DFT results

PET-OMat-S (machine-learned potential) predicts that In2BiSe [Imma] has an isotropic aggregate VS of 1.400 km s⁻¹ and a ΘD (elastic) of 152.7 K.

DFT (PBEsol) predicts that orthorhombic WNbPt2 [No. 65] has an isotropic aggregate VS of 2.835 km s⁻¹ and a ΘD (elastic) of 378.1 K.

PET-MAD-S 1.6 (machine-learned potential) gives orthorhombic PbSi2Ge3 [No. 21] an isotropic aggregate VS of 2.535 km s⁻¹ and a ΘD (elastic) of 289.2 K.

r2SCAN meta-GGA gives orthorhombic NbCoNiCu [No. 47] an isotropic aggregate VS of 2.371 km s⁻¹ and a ΘD (elastic) of 345.2 K.

DFT-LDA predicts that GaAl3P3Sb [R3m] has an isotropic aggregate VS of 3.590 km s⁻¹ and a ΘD (elastic) of 425.2 K.

r2SCAN meta-GGA predicts that trigonal Mn2Co3Ge [No. 164] (under an applied pressure of 6 GPa) has an isotropic aggregate VS of 3.744 km s⁻¹ and a ΘD (elastic) of 555.4 K.

DFT (PBEsol) gives monoclinic ThSnS3 [No. 11] an isotropic aggregate VS of 2.247 km s⁻¹ and a ΘD (elastic) of 257.7 K.

DFT (PBEsol) gives tetragonal Gd4BiSbN4 [No. 123] an isotropic aggregate VS of 1.497 km s⁻¹ and a ΘD (elastic) of 182.3 K.

MACE-MPA-0 (machine-learned potential) predicts that BeAg2SnTe4 [Ama2] has an isotropic aggregate VS of 1.413 km s⁻¹ and a ΘD (elastic) of 150.4 K.

DFT (PBEsol) predicts that VCu3 [Pmmn] has an isotropic aggregate VS of 2.946 km s⁻¹ and a ΘD (elastic) of 432.0 K.

HSE06 hybrid DFT gives tetragonal Mg4AgAl3 [No. 123] an isotropic aggregate VS of 3.003 km s⁻¹ and a ΘD (elastic) of 373.6 K.

r2SCAN meta-GGA predicts that orthorhombic TaPd2 [No. 71] has an isotropic aggregate VS of 2.366 km s⁻¹ and a ΘD (elastic) of 317.1 K.

DFT (PBEsol) gives tetragonal Mn4FePtNi4 [No. 99] an isotropic aggregate VS of 2.342 km s⁻¹ and a ΘD (elastic) of 342.4 K.

PET-MAD-S 1.6 (machine-learned potential) predicts that cubic Sc4Te3Se [No. 221] (Imma chemical order, 50% hetero-pairs) has an isotropic aggregate VS of 2.414 km s⁻¹ and a ΘD (elastic) of 277.5 K.

r2SCAN meta-GGA gives monoclinic CdSbS2Cl [No. 12] an isotropic aggregate VS of 2.060 km s⁻¹ and a ΘD (elastic) of 235.3 K.

Experiment gives unstrained InSb (F-43m) a transverse speed of sound of 1.91 km/s (293 K) and a Debye temperature of 203 K (referred to 0 K). vdW-DF-C09 predicts that rhombohedral indium(III) antimonide [No. 160] (lattice fixed to that of BiSb) has an isotropic aggregate VS of 1.367 km s⁻¹ and a ΘD (elastic) of 141.1 K.

DFT (PBEsol) predicts that monoclinic CdHgZn2Te4 [No. 6] has an isotropic aggregate VS of 1.694 km s⁻¹ and a ΘD (elastic) of 179.9 K.

DFT (PBEsol) gives Fe6NO [R-3] an isotropic aggregate VS of 3.371 km s⁻¹ and a ΘD (elastic) of 523.8 K.

PET-OMAD-S (machine-learned potential) predicts that monoclinic Cd2SnSe3S [No. 9] has an isotropic aggregate VS of 1.498 km s⁻¹ and a ΘD (elastic) of 165.1 K.

MACE-MPA-0 (machine-learned potential) predicts that monoclinic Mn6Fe3Co2Ni [No. 9] has an isotropic aggregate VS of 3.401 km s⁻¹ and a ΘD (elastic) of 511.6 K.

r2SCAN meta-GGA gives tetragonal Ca3Ag2In [No. 123] (remark: doubtful) an isotropic aggregate VS of 2.115 km s⁻¹ and a ΘD (elastic) of 236.3 K.

r2SCAN meta-GGA predicts that monoclinic Bi2YS4Cl [No. 12] (lattice fixed to that of Bi2InS4Cl) has an isotropic aggregate VS of 1.734 km s⁻¹ and a ΘD (elastic) of 198.6 K.

r2SCAN meta-GGA predicts that hexagonal CeCo2Al3 [No. 191] (remark: doubtful) has an isotropic aggregate VS of 3.374 km s⁻¹ and a ΘD (elastic) of 441.5 K.

SevenNet-l3i5 (machine-learned potential) gives monoclinic Ni2GaSnAl [No. 11] an isotropic aggregate VS of 2.087 km s⁻¹ and a ΘD (elastic) of 282.0 K.